Simulation summary

Formula & Symmetry & Case & Theory & Mean distance from Ti to its 7 nearest neighbours [Å] & Mean distance from Hf to its 7 nearest neighbours [Å] \\
\hline
HfPdSi₄TiZr & Pm & m/n superlattice, m = 1, n = 1 & PBEsol & 2.623 & 2.755 \\